[an optimally tuned hybrid (PBE-based)] ScHg2NaO4 (C2/m): tuned amount of Fock exchange in the short range = 22.8 %, position variance ⟨r²⟩ − ⟨r⟩² of the tuning Wannier function = 1.00 Å²
[DFT-HSE06] Mg2ScNbO6 (R3): calculated bandgap = 5.40 eV
[r2SCAN+rVV10] TiZrBa2S6 (P21/c): min. optical phonon freq. = -45 1/cm, maximum phonon frequency ω_max at Γ (with NAC) = 428 1/cm
[r2SCAN+rVV10] neodymium diantimonide (Cmce): theoretical density = 7.34 g/cm^3, E_compound − E_competing phases = 2 meV/atom, density of states at the Fermi energy = 0.25 per eV per atom